Within DFT (PBE), γ-TeO<sub>2</sub> is found to have a maximum distance from O to its first-shell neighbors of 2.103 Å.
Al<sub>4</sub>HfTiO<sub>10</sub> [Amm2, #38] ((001) biaxial strain, ε = -2.4%) was studied in DFT (r2SCAN), where its maximum distance from O to its first-shell neighbors equals 2.191 Å.
BaSrZr<sub>2</sub>O<sub>6</sub> [Cmcm, #63] was studied in DFT (r2SCAN), where its maximum distance from O to its first-shell neighbors equals 2.109 Å.
Within DFT (PBE), orthorhombic CrVO<sub>4</sub> (-0.5% [001] uniaxial strain) is found to have a maximum distance from O to its first-shell neighbors of 2.010 Å and a ⟨ε<sub>⊥</sub>⟩ of 0.098 %.
BaPbZr<sub>2</sub>O<sub>6</sub> [Pmm2, #25] was studied in DFT (PBEsol), where its maximum distance from O to its first-shell neighbors equals 2.196 Å.
CdZnO2 [Cm] (-0.75% biaxial strain in the (001) plane) was studied in DFT (PBE), where its maximum distance from O to its first-shell neighbors equals 2.257 Å and its relative change in the (001) interplanar spacing equals 0.872 %.
Within DFT (PBE), WMoO6 [Pmma] (+1% biaxial strain in the (100) plane) is found to have a maximum distance from O to its first-shell neighbors of 1.930 Å and a relative change in the (100) interplanar spacing of -0.119 %.
clinoenstatite (MgSiO<sub>3</sub>) ((010) biaxial strain, ε = +0.8%) was studied in DFT (r2SCAN), where its maximum distance from O to its first-shell neighbors equals 1.683 Å and its relative change in the (010) interplanar spacing equals -0.591 %.
LiTi3O4 [Cmmm] was studied in DFT (r2SCAN), where its maximum distance from O to its first-shell neighbors equals 2.152 Å.
Within DFT (PBEsol), Pb<sub>2</sub>ZrSnO<sub>6</sub> [Cm, #8] ((001) biaxial strain, ε = +2.4%) is found to have a maximum distance from O to its first-shell neighbors of 2.304 Å and a relative change in the (001) interplanar spacing of -1.937 %.
Within DFT-LDA, HfGeO<sub>4</sub> [Cmmm, #65] ((001) biaxial strain, ε = +2%) is found to have a maximum distance from O to its first-shell neighbors of 2.116 Å and a relative change in the (001) interplanar spacing of -1.192 %.
Within DFT (r2SCAN), TaNb<sub>2</sub>WO<sub>8</sub> [P-1, #2] is found to have a maximum distance from O to its first-shell neighbors of 2.106 Å.